Si(100)-(2×1), with one H on each dimer atom, reaction Si-H* + Ru(EtCp)(dmpd) → Si-Ru(EtCp)* + Hdmpd (ligand exchange on a hydrogen-ended surface; dmpd = 2,4-dimethylpentadienyl), 1.18 nm² cell by RPBE//r2SCAN+rVV10 (remark: not checked against measurements) → precursor-state adsorption energy before reaction (negative = bound) 0.36 eV, reaction energy from separated reactants to separated products 0.78 eV, ΔE_rxn from the separated reactants to the separated products, at the most favourable site found 0.90 eV, reaction energy from separated reactants to adsorbed products, before desorption 1.03 eV, product desorption energy -0.25 eV
pristine InP(110), reaction AsH2C(CH3)3(g) → AsHC(CH3)3* + H* (dissociative adsorption; AsHC(CH3)3 goes to the In atom and H to the P atom) at two top atoms that surface each other across a trough (bare In and bare P), slab area 1.47 nm² per cell by HSE06-D3(BJ)//r2SCAN+rVV10 (remark: not checked against measurements) → energy of adsorption of the unreacted species (exothermic taken as negative) -1.23 eV, reaction energy relative to the separated reactants -1.03 eV
α-cristobalite SiO₂(101) with single silanols (one OH per surface Si) at 4.9 per nm², reaction O-Hf(C5H5)(NMe2)2* + HCOOH → O-Hf(C5H5)(NMe2)(O2CH)* + HNMe2 (co-reactant's ligand exchange; following O-H* + HfCp(NMe2)3 → O-Hf(C5H5)(NMe2)2* + HNMe2; the grafted Hf is bonded to one O of the surface), periodic surface cell, 1.63 nm² by ωB97M-V//r2SCAN+rVV10 (remark: not checked against measurements) → precursor-state adsorption energy before reaction (negative = bound) -0.42 eV, reaction energy from separated reactants to separated products -0.80 eV, ΔE_rxn from the separated reactants to the separated products, at the most favourable site found -1.01 eV, reaction energy from separated reactants to adsorbed products, before desorption -1.46 eV, product desorption energy 0.66 eV
bare anatase TiO2(101), etch step ClF3(g) → ClF2 (on 1 O) + F (on 1 Ti) (ClF3 breaking its Cl-F bond), 1.16 nm² cell by r2SCAN+rVV10 (remark: not checked against measurements) → adsorption energy of the pre-reaction complex (negative if exothermic) -1.22 eV, reaction energy from separated reactants to product -1.38 eV
β-ZrF4(100), ligand transfer F* + AlCl(CH3)2 → Cl* + AlF(CH3)2, which hands Cl to a top Zr atom (originally bonded to 6 F; already with 1 Cl in place of as many F), 1.54 nm² cell by rev-vdW-DF2//r2SCAN+rVV10 (remark: not checked against measurements) → adsorption energy of the unreacted molecule (negative = exothermic) -1.44 eV, reaction energy from the separated reactants to the separated products 0.45 eV, reaction energy from the separated reactants to the adsorbed products, before desorption -1.31 eV, E_des of the gaseous product 1.76 eV, overall reaction energy for the lowest-energy surface structure found, separated reactants to separated products 0.33 eV
clean amorphous HfO₂ surface, etch step HF(g) → F (on 1 Hf) + H (on 1 O) (HF splitting its H-F bond, starting over Hf and O), 1.19 nm^2 surface supercell by r2SCAN+rVV10 (remark: not checked against measurements; one patch of a glass that a learned potential made) → adsorption energy of the unreacted molecule (negative = exothermic) -0.55 eV, reaction energy from the separated reactants to the product -2.48 eV
Mo(110) with a 0.5 ML p(2×1) O overlayer in threefold hollow sites, reaction AlMe3 → AlMe2* + Me* (dissociative adsorption), periodic surface cell, 1.12 nm² by r2SCAN+rVV10 (remark: not checked against measurements) → precursor-state adsorption energy before reaction (negative = bound) -1.52 eV, reaction energy relative to the separated reactants -2.71 eV
Si₀.₅Ge₀.₅(100)-(2×1), with one Cl on each dimer atom, etch step (*Ge)(*GeCl)(*Si)SiCl + Cl(g) → (*Ge)(*Si)SiCl2 + *GeCl• (Cl• breaking the Si-Ge dimer bond, from the Si side), 1.22 nm^2 surface supercell by r2SCAN+rVV10 (remark: not checked against measurements; one random arrangement of the alloy; without the halogen atom's spin-orbit coupling) → adsorption energy of the unreacted molecule (negative = exothermic) -0.26 eV, reaction energy from the separated reactants to the product -1.91 eV
H-covered GaN(0001), reaction SiH2(g) + H* → SiH3* (insertion in a surface bond) at a surface Ga atom, H on three top atoms in four, 1.05 nm² cell by rev-vdW-DF2//r2SCAN+rVV10 (remark: not checked against measurements; a structure isn't fully relaxed) → precursor-state adsorption energy before reaction (negative = bound) -1.74 eV, reaction energy relative to the separated reactants -2.72 eV
clean Ge(111)-2x2, adatom model, reaction BH3(g) → BH2* + H* (dissociative adsorption; BH2 goes to the Ge rest atom and H to the Ge adatom) at an adatom and the nearest rest atom (bare Ge and bare Ge), periodic surface cell, 1.66 nm² by rev-vdW-DF2//r2SCAN+rVV10 (remark: not checked against measurements) → precursor-state adsorption energy before reaction (negative = bound) -1.12 eV
β-Si3N4(0001) with 6.0 NH2 and 6.0 NH per nm², reaction N-W(NtBu)2(NMe2)* + NH3 → N-W(NtBu)2(NH2)* + HNMe2 (co-reactant's ligand exchange; following N-H* + W(NtBu)2(NMe2)2 → N-W(NtBu)2(NMe2)* + HNMe2; the grafted W is bonded to one NH of the surface), 1.50 nm² cell by rev-vdW-DF2//r2SCAN+rVV10 (remark: not checked against measurements) → precursor-state adsorption energy before reaction (negative = bound) -0.26 eV, reaction energy from separated reactants to separated products 0.34 eV, ΔE_rxn from the separated reactants to the separated products, at the most favourable site found 0.25 eV, reaction energy from separated reactants to adsorbed products, before desorption -0.01 eV, product desorption energy 0.34 eV
6-fold site of α-AlF₃(011̄2), ligand transfer F* + AlCl(CH3)2 → CH3* + AlFCl(CH3), which hands CH3 to a top Al atom (originally bonded to 6 F), 1.92 nm^2 surface supercell by HSE06-D3(BJ)//r2SCAN+rVV10 (remark: not checked against measurements) → adsorption energy of the unreacted molecule (negative = exothermic) -2.14 eV, reaction energy from the separated reactants to the separated products 0.13 eV, reaction energy from the separated reactants to the adsorbed products, before desorption -2.60 eV, E_des of the gaseous product 2.73 eV
non-crystalline Si₂N₂O with functional groups at areal densities of 1.7 nm⁻² (NH₂), 3.4 nm⁻² (OH) and 3.4 nm⁻² (NH), etch step (*NH)2(*O)Si(OH) + HCl(g) → (*NH)(*O)SiCl(OH) + *NH2 (HCl breaking the Si-N back bond), Si site, starting coordination 2 O (1.62, 1.66 Å) + 2 N (1.70, 1.73 Å), rupture of the 1.73 Å bond, lateral cell area 1.18 nm² by HSE06-D3(BJ)//r2SCAN+rVV10 (remark: not checked against measurements; a proton is already shared or passed in the adsorbed state; one patch of a glass that a learned potential made; one site of one small amorphous model; the surface is metastable, as it has a lower form) → adsorption energy of the pre-reaction complex (negative if exothermic) -0.84 eV
clean GaN(10-10), with one In atom in the nearest like top site that isn't bonded to the site, reaction Ga(CH3)3(g) → Ga(CH3)2* + CH3* (dissociative adsorption; Ga(CH3)2 goes to the N atom and CH3 to the Ga atom) at two bonded surface atoms (bare Ga and bare N), 1.32 nm² cell by RPBE//r2SCAN+rVV10 (remark: not checked against measurements) → precursor-state adsorption energy before reaction (negative = bound) -0.22 eV, reaction energy relative to the separated reactants -1.11 eV
monoclinic ZrO₂(001) with a bridging hydroxyl coverage of 7.5 OH/nm², reaction O-Hf(NMe2)3* + H2O → O-Hf(NMe2)2(OH)* + HNMe2 (co-reactant's ligand exchange; following O-H* + Hf(NMe2)4 → O-Hf(NMe2)3* + HNMe2; the grafted Hf is bonded to two O and one OH of the surface), periodic surface cell, 1.07 nm² by HSE06-D3(BJ)//r2SCAN+rVV10 (remark: not checked against measurements) → precursor-state adsorption energy before reaction (negative = bound) -0.85 eV, reaction energy from separated reactants to separated products -0.20 eV, ΔE_rxn from the separated reactants to the separated products, at the most favourable site found -0.88 eV, reaction energy from separated reactants to adsorbed products, before desorption -0.97 eV, product desorption energy 0.77 eV
clean Si(001)-2×1, reaction SiH4(g) → SiH3* + H* (dissociative adsorption; SiH3 goes to the Sb atom and H to the Si atom) at the two atoms of one dimer (bare Si and bare Sb), 2.36 nm² cell by HSE06-D3(BJ)//r2SCAN+rVV10 (remark: not checked against measurements; its electronic state is in doubt) → precursor-state adsorption energy before reaction (negative = bound) -0.28 eV, reaction energy relative to the separated reactants, product at the best site found -0.86 eV